First-principles data

formula & system & functional & As-Si distance at the transition state (a bond that the reaction forms) [Å] & H-Si distance at the transition state (a bond that the reaction forms) [Å] & As-H distance at the transition state (a bond that the reaction breaks) [Å] & lower bound on the transition state's imaginary frequency [cm-1] \\
\hline
Si(111) with H termination away from the reaction site & reaction AsH3(g) → AsH2* + H* (dissociative adsorption) at two neighbouring top atoms (bare Si and bare Si), 1.15 nm² cell & r²SCAN+rVV10 & 2.40 & 2.48 & 1.55 & 46 \\